Computed values

According to OFR2, ZrSi$_{2}$ in C2/c has a density of states within about 0.4 eV of the Fermi level of 0.266 states/eV per atom.
At the r²SCAN+D4 level, BSi$_{2}$P in I-42d shows an energy of formation of -0.22 eV/atom.